We ran transition-state theory on ωB97M-V//r²SCAN+rVV10 on H2 adsorbed on amorphous Si3N4 with 4.3 NH2 and 4.3 NH per nm², carrying the product of N-H* + Mo(NMe2)4 → N-Mo(NMe2)3* + HNMe2 (1.16 nm² cell, gas at 10 Pa) (remark: not checked against measurements; one patch of a glass that a learned potential made; the reference surface relaxed to a lower form; the slab has a lower form) and found that its log10 of the equilibrium fractional coverage by the intact molecule at 250 °C, ignoring reactions is -12.2.
When tricarbonyl(trimethylenemethane)ruthenium adsorbed on a full inhibitor layer of ethanol (bound by EtOH → C2H5O* + ½ H2; 6.7 per nm²), less one molecule per cell, on clean (110) facet of W (1.48 nm² cell, gas at 10 Pa) is calculated with transition-state theory on rev-vdW-DF2//r²SCAN+rVV10 (remark: not checked against measurements; it binds more strongly between the inhibitors; the reference layer relaxed to a lower form; with estimated vibrations), the log10 of the equilibrium fractional coverage by the intact molecule at 250 °C, ignoring reactions is -12.2.
We ran transition-state theory on r²SCAN+rVV10 on HfCl4 adsorbed on a full inhibitor layer of N,N-dimethylaniline (bound by PhNMe2 → C8H10N* + ½ H2; 1.9 per nm²), less one molecule per cell, on clean (0001) facet of Ru (1.57 nm² cell, gas at 10 Pa) (remark: not checked against measurements; with estimated vibrations) and found that its log10 of the equilibrium fractional coverage by the intact molecule at 250 °C, ignoring reactions is 0.0.
We ran transition-state theory on r²SCAN+rVV10 on tetrakis(dimethylamido)molybdenum adsorbed on a full inhibitor layer of aniline (bound by aniline + OH* → C6H6N* + H2O; 4.5 per nm²), less one molecule per cell, on amorphous Al$_{2}$O$_{3}$ with 7.2 OH/nm² (1.11 nm² cell, gas at 10 Pa) (remark: not checked against measurements; one patch of a glass that a learned potential made; the slab has a lower form; with estimated vibrations) and found that its log10 of the equilibrium fractional coverage by the intact molecule at 250 °C, ignoring reactions is -9.0.